Calculated properties

According to r2SCAN+rVV10, the reaction Si-C + NH3 → Si-NH2 + H-C of one molecule with one Si-C bond in organosilicate glass (SiCOH) with CH2 as a quarter of its bridges (modelled as Si32C16O48H32) (at one 1.87 Å bond picked as typical, with the attacked Si bonded to 2 O and 2 C, and the leaving C to 2 H and 2 Si at angles of 108°, 108° and 120° to the bond, at the transition state) (remark: the glass is a bond-switching model) has an imaginary-mode wavenumber with the rest of the host held rigid of 1024 1/cm, a Si(attacked)–C(leaving) distance of 2.49 Å, a distance between the attacked Si and the N of the molecule of 1.90 Å, a distance of the transferred hydrogen atom from the molecule's nitrogen atom of 1.15 Å and a d(C_leaving–H_transferred) of 1.53 Å. At the r2SCAN+rVV10 level, the reaction Si-CH3 + H2O → Si-OH + CH4 of one molecule with one Si-CH3 bond in organosilicate glass (SiCOH) with two methyl groups to three Si (modelled as Si27C18O45H54) (at one 1.83 Å bond picked for a low transition state, with the attacked Si bonded to 3 O and 1 C, and the leaving C to 3 H and 1 Si at angles of 111°, 111° and 111° to the bond, at the transition state) (remark: the glass is a bond-switching model) shows an imaginary-mode wavenumber with the rest of the host held rigid of 1190 1/cm, a Si(attacked)–C(leaving) distance of 2.18 Å, a distance between the attacked Si and the O of the molecule of 1.76 Å, a distance of the transferred hydrogen atom from the molecule's oxygen atom of 1.13 Å and a d(C_leaving–H_transferred) of 1.48 Å. At the r2SCAN+rVV10 level, the reaction Al-O + H2O → Al-OH + H-O of one molecule with one Al-O bond in Al2SiO5 glass (at one 1.87 Å bond picked as typical, with the attacked Al bonded to 5 O, and the leaving O to 4 Al at angles of 84°, 123° and 138° to the bond, at the transition state) (remark: a learned potential made the glass; the highest of 2 saddles) shows an imaginary-mode wavenumber with the rest of the host held rigid of 356 1/cm, an Al(attacked)–O(leaving) distance of 3.00 Å, a distance between the attacked Al and the O of the molecule of 1.85 Å, a distance of the transferred hydrogen atom from the molecule's oxygen atom of 1.56 Å and a d(O_leaving–H_transferred) of 0.99 Å. At the r2SCAN+rVV10 level, the reaction Si-O + HCl → Si-Cl + H-O of one molecule with one Si-O bond in H-free a-SiO_xC_y with 9 at.% C (cell composition Si42C10O64) (transition state of the attack on Si with 3 O and 1 C neighbours, at one 1.7 Å bond chosen for a low-lying TS, the departing O joined to 2 Si at 125° to the bond) (remark: the glass is a bond-switching model) shows an imaginary-mode wavenumber with the rest of the host held rigid of 48 1/cm, a Si(attacked)–O(leaving) distance of 1.89 Å, a distance between the attacked Si and the Cl of the molecule of 2.68 Å, a distance of the transferred hydrogen atom from the molecule's chlorine atom of 1.67 Å and a d(O_leaving–H_transferred) of 1.09 Å. At the r2SCAN+rVV10 level, the reaction Si-O + HF → Si-F + H-O of one molecule with one Si-O bond in amorphous SiO2 of low density (at one 1.61 Å bond picked for a low transition state, with the attacked Si bonded to 4 O, and the leaving O to 2 Si at an angle of 125° to the bond, at the transition state) (remark: the glass is a bond-switching model; the highest of 2 saddles) shows an imaginary-mode wavenumber with the rest of the host held rigid of 669 1/cm, a Si(attacked)–O(leaving) distance of 1.75 Å, a distance between the attacked Si and the F of the molecule of 1.87 Å, a distance of the transferred hydrogen atom from the molecule's fluorine atom of 1.20 Å and a d(O_leaving–H_transferred) of 1.18 Å. At the r2SCAN+rVV10 level, the reaction Si-F + NH3 → Si-NH2 + HF of one molecule with one Si-F bond in Si36F8O68 model of FSG (SiOF) containing 7 atom % F (at one 1.58 Å bond picked as typical, with the attacked Si bonded to F at 1.58, O at 1.61, O at 1.61 and O at 1.61 Å, and the leaving F to 1 Si, at the transition state) (remark: the glass is a bond-switching model) shows an imaginary-mode wavenumber with the rest of the host held rigid of 351 1/cm, a Si(attacked)–F(leaving) distance of 2.25 Å, a distance between the attacked Si and the N of the molecule of 1.82 Å, a distance of the transferred hydrogen atom from the molecule's nitrogen atom of 1.14 Å and a d(F_leaving–H_transferred) of 1.34 Å. According to r2SCAN+rVV10, the reaction Si-O + HF → Si-F + H-O of one molecule with one Si-O bond in amorphous Si4O5N2 (at one 1.59 Å bond picked as typical, with the attacked Si bonded to 4 O, and the leaving O to 2 Si at an angle of 128° to the bond, at the transition state) (remark: a learned potential made the glass; the attacked bond doesn't fully break; a higher saddle may lie on the way) has an imaginary-mode wavenumber with the rest of the host held rigid of 476 1/cm, a Si(attacked)–O(leaving) distance of 1.70 Å, a distance between the attacked Si and the F of the molecule of 1.87 Å, a distance of the transferred hydrogen atom from the molecule's fluorine atom of 1.34 Å and a d(O_leaving–H_transferred) of 1.08 Å. According to r2SCAN+rVV10, the reaction Si-O + NH3 → Si-NH2 + H-O of one molecule with one Si-O bond in Si28B6P4O75 model of BPSG with three B and two P for every 14 Si (at one 1.66 Å bond picked for a low transition state, with the attacked Si bonded to 4 O, and the leaving O to 1 P and 1 Si at an angle of 123° to the bond, at the transition state) (remark: the glass is a bond-switching model; other bonds change too) has an imaginary-mode wavenumber with the rest of the host held rigid of 526 1/cm, a Si(attacked)–O(leaving) distance of 3.24 Å, a distance between the attacked Si and the N of the molecule of 1.69 Å, a distance of the transferred hydrogen atom from the molecule's nitrogen atom of 2.16 Å and a d(O_leaving–H_transferred) of 0.98 Å. According to r2SCAN+rVV10, the reaction Si-CH3 + HCl → Si-Cl + CH4 of one molecule with one Si-CH3 bond in OSG network (SiCOH) of composition Si22C22O33H66 with as many CH3 groups as silicon atoms (activated complex formed at one 1.84 Å bond taken as typical, where the attacked silicon bonds to 3 O and 1 C and the departing carbon to 3 H and 1 Si, making angles of 110°, 111° and 112° with the bond) (remark: the glass is a bond-switching model) has an imaginary-mode wavenumber with the rest of the host held rigid of 159 1/cm, a Si(attacked)–C(leaving) distance of 2.27 Å, a distance between the attacked Si and the Cl of the molecule of 2.79 Å, a distance of the transferred hydrogen atom from the molecule's chlorine atom of 2.01 Å and a d(C_leaving–H_transferred) of 1.18 Å. According to r2SCAN+rVV10, the reaction Si-C + HF → Si-F + H-C of one molecule with one Si-C bond in amorphous hydrogenated silicon carbonitride (a-SiCN:H) containing 39 at.% hydrogen (Si36N22C28H54 model) (at one 1.89 Å bond picked for a low product, with the attacked Si bonded to 1 H, 1 N and 2 C, and the leaving C to 1 H and 3 Si at angles of 90°, 110° and 146° to the bond, at the transition state) (remark: the glass is a bond-switching model) has an imaginary-mode wavenumber with the rest of the host held rigid of 325 1/cm, a Si(attacked)–C(leaving) distance of 2.12 Å, a distance between the attacked Si and the F of the molecule of 2.12 Å, a distance of the transferred hydrogen atom from the molecule's fluorine atom of 1.36 Å and a d(C_leaving–H_transferred) of 1.21 Å. At the r2SCAN+rVV10 level, the reaction Si-H + H2S → Si-SH + H2 of one molecule with one Si-H bond in amorphous SiN:H containing 20 at.% hydrogen (modeled as Si44N62H26) (at one 1.48 Å bond picked as typical, with the attacked Si bonded to 2 H and 2 N, and the leaving H to 1 Si, at the transition state) (remark: the glass is a bond-switching model; other bonds change too) shows an imaginary-mode wavenumber with the rest of the host held rigid of 458 1/cm, a Si(attacked)–H(leaving) distance of 1.80 Å, a distance between the attacked Si and the S of the molecule of 2.97 Å, a distance of the transferred hydrogen atom from the molecule's sulfur atom of 1.97 Å and a leaving-H to transferred-H distance of 0.84 Å. At the r2SCAN+rVV10 level, the reaction Al-O + H2 → Al-H + H-O of one molecule with one Al-O bond in amorphous Al2O3 (at one 1.83 Å bond picked as typical, with the attacked Al bonded to 5 O, and the leaving O to 3 Al at angles of 98° and 107° to the bond, at the transition state) (remark: a learned potential made the glass) shows an imaginary-mode wavenumber with the rest of the host held rigid of 509 1/cm, an Al(attacked)–O(leaving) distance of 2.84 Å, a distance between the attacked Al and the attacking H of the molecule of 1.79 Å, a d(H_attacking–H_transferred) of 2.73 Å and a d(O_leaving–H_transferred) of 0.97 Å.